DFT results

## Ba3SnO (Imma)
r²SCAN+rVV10 results
EFG tensor eigenvalue V$_{zz}$ for Sn: -0.12 ×10²¹ V/m²
EFG asymmetry parameter η at the Sn site: 0.76
EFG tensor eigenvalue V$_{zz}$ for O: -0.02 ×10²¹ V/m²

## tetragonal NiSiAsO (P4/nmm)
r2SCAN results
EFG tensor eigenvalue V$_{zz}$ for Ni: 1.58 ×10²¹ V/m²
EFG asymmetry parameter η at the Ni site: 0.00
abs(C$_{Q}$) for Ni: 6.17 MHz
frequency of the uppermost Ni NQR line: 3.09 MHz
EFG tensor eigenvalue V$_{zz}$ for Si: -5.34 ×10²¹ V/m²
EFG asymmetry parameter η at the Si site: 0.00

## rhombohedral Fe$_{12}$Ge$_{3}$As$_{2}$ (R32)
r2SCAN results
EFG tensor eigenvalue V$_{zz}$ for Ge: 5.64 ×10²¹ V/m²
EFG asymmetry parameter η at the Ge site: 0.40
abs(C$_{Q}$) for Ge: 26.7 MHz
frequency of the uppermost Ge NQR line: 4.40 MHz
EFG tensor eigenvalue V$_{zz}$ for As: -3.07 ×10²¹ V/m²
EFG asymmetry parameter η at the As site: 0.00

## triclinic cesium hydrogen monofluorophosphate (CsHPO$_{3}$F) (P$\bar{1}$)
r2SCAN results
EFG tensor eigenvalue V$_{zz}$ for Cs: -3.32 ×10²¹ V/m²
EFG asymmetry parameter η at the Cs site: 0.69
abs(C$_{Q}$) for Cs: 0.276 MHz
frequency of the uppermost Cs NQR line: 0.056 MHz
EFG tensor eigenvalue V$_{zz}$ for H: 2.05 ×10²¹ V/m²
EFG asymmetry parameter η at the H site: 0.14

## MgRhCu2 (P4/mmm)
r2SCAN results
EFG tensor eigenvalue V$_{zz}$ for Cu: 5.06 ×10²¹ V/m²
EFG asymmetry parameter η at the Cu site: 0.19
abs(C$_{Q}$) for Cu: 26.9 MHz
frequency of the uppermost Cu NQR line: 13.5 MHz

## monoclinic CuTi$_{8}$Sb$_{2}$ (C2/m)
r2SCAN results
EFG tensor eigenvalue V$_{zz}$ for Cu: -5.49 ×10²¹ V/m²
EFG asymmetry parameter η at the Cu site: 0.53
abs(C$_{Q}$) for Cu: 29.2 MHz
frequency of the uppermost Cu NQR line: 15.3 MHz
EFG tensor eigenvalue V$_{zz}$ for Sb: -4.19 ×10²¹ V/m²
EFG asymmetry parameter η at the Sb site: 0.95

## rhombohedral Zn$_{2}$CuPd$_{4}$Y (R$\bar{3}$m)
r2SCAN results
EFG tensor eigenvalue V$_{zz}$ for Y: -5.20 ×10²¹ V/m²
EFG asymmetry parameter η at the Y site: 0.00
EFG tensor eigenvalue V$_{zz}$ for Cu: -0.90 ×10²¹ V/m²
EFG asymmetry parameter η at the Cu site: 0.00
abs(C$_{Q}$) for Cu: 4.79 MHz
frequency of the uppermost Cu NQR line: 2.39 MHz

## Sc3Nb (I4/mmm)
r2SCAN results
EFG tensor eigenvalue V$_{zz}$ for Nb: -3.79 ×10²¹ V/m²
EFG asymmetry parameter η at the Nb site: 0.00
abs(C$_{Q}$) for Nb: 29.4 MHz
frequency of the uppermost Nb NQR line: 4.89 MHz

## ussingite (Na$_{2}$AlSi$_{3}$O$_{9}$H)
r2SCAN results
EFG tensor eigenvalue V$_{zz}$ for Al: -0.81 ×10²¹ V/m²
EFG asymmetry parameter η at the Al site: 0.80
abs(C$_{Q}$) for Al: 2.88 MHz
frequency of the uppermost Al NQR line: 0.787 MHz
EFG tensor eigenvalue V$_{zz}$ for H: 1.67 ×10²¹ V/m²
EFG asymmetry parameter η at the H site: 0.09

## triclinic C$_{13}$H$_{15}$ClMoO$_{3}$ (P$\bar{1}$)
r²SCAN+rVV10 results
EFG tensor eigenvalue V$_{zz}$ for Mo: -10.6 ×10²¹ V/m²
EFG asymmetry parameter η at the Mo site: 0.80
abs(C$_{Q}$) for Mo: 5.63 MHz
frequency of the uppermost Mo NQR line: 1.54 MHz
EFG tensor eigenvalue V$_{zz}$ for Cl: 18.3 ×10²¹ V/m²
EFG asymmetry parameter η at the Cl site: 0.08

## monoclinic U$_{2}$AcRb$_{3}$Te$_{6}$ (C2/m)
r²SCAN+rVV10 results
EFG tensor eigenvalue V$_{zz}$ for Ac: 6.36 ×10²¹ V/m²
EFG asymmetry parameter η at the Ac site: 0.04

## orthorhombic Sn$_{3}$Rh$_{7}$B$_{2}$ (Cmmm)
r2SCAN results
EFG tensor eigenvalue V$_{zz}$ for B: 0.09 ×10²¹ V/m²
EFG asymmetry parameter η at the B site: 0.46
abs(C$_{Q}$) for B: 0.087 MHz
frequency of the uppermost B NQR line: 0.045 MHz